{"formula": "C2/Ru(10-15) adsorption system", "xc": "RPBE//rev-vdW-DF2", "remark": "the same calculation in rev-vdW-DF2 missed its lab check", "formation energy (reference species: CH4(g), H2(g)) [eV]": 2.64}